Computed values

HZO (space group P21), Be(Zr) defect, alloy with an ordered atomic arrangement | r²SCAN (remark: this charge state isn't settled) | m_loc(Be), q = +3, PAW-sphere projection: 0.00 Bohr magnetons